Within r2SCAN+rVV10//rev-vdW-DF2, the elementary reaction Al(CH3)2Cl(ads) + ZrCl4(ads) → Al(CH3)2Cl2(ads) + ZrCl3(ads) on the Al-terminated (110) surface of ZrAl3 (D0_23) (remark: this method puts whole depositions too far uphill) is found to have a reaction energy with each species adsorbed separately of 1.03 eV.

Within HSE06-D3(BJ)//r2SCAN+rVV10, the reaction CH3* + H* → CH4(g) (recombinative desorption) at two bonded surface atoms (In-CH3 and P-H) on otherwise clean InP(111)A-2×2 (1.80 nm² cell) (remark: not checked against measurements) is found to have an overall reaction energy, products separated of -0.25 eV, an energy of reaction to the adsorbed products (desorption not included) of -0.42 eV and a desorption energy E_des (gaseous product) of 0.17 eV.

The reaction SnCl4(g) → SnCl3* + Cl* (dissociative adsorption) at the two atoms of one dimer (bare Ge and bare Ge) on otherwise H-saturated Ge(001)(2×1) (slab model with a 2.56 nm² lateral cell) was studied in RPBE//r2SCAN+rVV10 (remark: not checked against measurements), where its E(product) − E(separated reactants) equals -1.41 eV.

the reaction CH3CH2OH* → CH3CH2O* + H* on Ir(111) precovered with 2.9 CH2CHCH2 per nm² (1.03 nm² cell) was studied in r2SCAN+rVV10//rev-vdW-DF2 (remark: not checked against measurements; the layer rearranges into a higher form than its reference, and a lower one may exist), where its reaction energy with each species adsorbed separately equals -0.15 eV.

Within optB88-vdW//rev-vdW-DF2, the reaction RuO(cymene)* → Ru(cymene)* + O* on Ru(10-11) (cymene: p-cymene) (remark: this method puts whole depositions too far uphill; an adsorbate's ring lies on the surface, and has nearly left its metal) is found to have a reaction energy with each species adsorbed separately of -0.51 eV.

the elementary step Mo(CH2CHCHCH2)(CH2CHCCH2)* → Mo(CH2CHCHCH2)* + CH2CHCCH2* on Mo(110) at an O precoverage of 8.0 nm⁻² (slab area 1.12 × 10⁻¹⁴ cm² per cell) was studied in RPBE//rev-vdW-DF2 (remark: this method puts whole depositions too far uphill; the layer rearranges into a higher form than its reference, and a lower one may exist), where its reaction energy with each species adsorbed separately equals -0.25 eV.

the splitting of surface-bound BOC(CH3)(CHC(CH3)(O)) into surface-bound acac and one B adatom on the (100) face of Rh (acac: acetylacetonate) was studied in r2SCAN+rVV10//rev-vdW-DF2 (remark: not checked against measurements), where its reaction energy with each species adsorbed separately equals 0.09 eV.

C2H2* → CHC* + H* on the Si/Ti-terminated C54-TiSi2(131) surface (lattice parameters a < b < c) was studied in RPBE//rev-vdW-DF2 (remark: not checked against measurements), where its reaction energy with each species adsorbed separately equals 0.77 eV.

Within r2SCAN+rVV10//rev-vdW-DF2, the reaction cyclo[CH(CH3)CH2N(CH3)2SiO]* → SiN(CH2CH(CH3)(O))(CH3)2* on Ni(111) (remark: not checked against measurements) is found to have a reaction energy with each species adsorbed separately of 0.63 eV.

the reaction of adsorbed Hf(NH3)F2 to give adsorbed Hf(NH2)(HF)F on a slab of HfN(100) terminated by Hf/N was studied in optB88-vdW//rev-vdW-DF2 (remark: this method puts whole depositions too far uphill), where its reaction energy with each species adsorbed separately equals 1.45 eV.

The reaction CH3* + H* → CH4(g) (recombinative desorption) at the two atoms of one dimer (Ge-CH3 and Sn-H) on otherwise H-covered Ge(001)-2×1 (2.56 nm² cell) was studied in HSE06-D3(BJ)//r2SCAN+rVV10 (remark: not checked against measurements; the surface rearranged as it relaxed), where its overall reaction energy, products separated equals 0.68 eV, its energy of reaction to the adsorbed products (desorption not included) equals 0.46 eV and its desorption energy E_des (gaseous product) equals 0.23 eV.

cyclo[C(CH2CH3)(SiI)CHCHCHCH]* dissociating to (EtCp)* + SiI* on the nickel/silicon-terminated NiSi(010) surface (axes b < a < c) was studied in rev-vdW-DF2 (remark: not checked against measurements), where its reaction energy with each species adsorbed separately equals -0.43 eV.

Within r2SCAN+rVV10//rev-vdW-DF2, SiH3CH3(ads) → SiH2CH3(ads) + H(ads) on Si-terminated PtSi(011), axes b < a < c, at an Pt precoverage of 17.7 nm⁻² (slab area 1.58 × 10⁻¹⁴ cm² per cell) (remark: not checked against measurements; an adsorbed state may be short-lived; it may split as it lands) is found to have a reaction energy with each species adsorbed separately of -1.31 eV.

fluorine transfer from adsorbed SiF2 to the Si-terminated HfSi(210) surface (b < c < a setting) to form adsorbed SiF was studied in rev-vdW-DF2 (remark: not checked against measurements), where its reaction energy with each species adsorbed separately equals -0.02 eV.

the reaction Ni(acac)2* → Ni(CH3C(O)CHC(CH2)O)(acac)* + H* on Al-terminated Ni2Al3(10-11) (acac: acetylacetonate) was studied in rev-vdW-DF2 (remark: this method puts whole depositions too far uphill), where its reaction energy with each species adsorbed separately equals -0.09 eV.

Within rev-vdW-DF2, the surface reaction Al(C2H5)2I* → Al(C2H5)I* + C2H5* on θ-phase CuAl2(101) (Al/Cu termination) (remark: this method puts whole depositions too far uphill; a bond is so stretched that an adsorbate may be little more than its pieces) is found to have a reaction energy with each species adsorbed separately of 0.08 eV.